At the PBEsol level, Sr<sub>2</sub>PbB<sub>3</sub>P<sub>3</sub>O<sub>15</sub> in No. 5 shows a mixing energy relative to PbBPO<sub>5</sub> and SrBPO<sub>5</sub> in the P3221 structure of 0.087 meV atom⁻¹.